First-principles data

Task: estimate the PBEsol result for a neutral Ar interstitial in Ba6HfO8 in Fm-3m (30-atom cell, from the pure elements).
Answer: formation energy E_f 0.28 eV

Q: What does r2SCAN give for a neutral Co antisite on the Cr site in CrFeCo2 in P4/mmm (32-atom cell, from the pure elements) (remark: doubtful: the run may have ended in a false, metastable or unconverged electronic or spin state)?
A: The formation energy E_f is 4.29 eV.